[r2SCAN+rVV10] PbO2 (Pnma) (remark: only rough, in a semimetal): ratio of the second-largest to the largest principal plasma energy = 0.90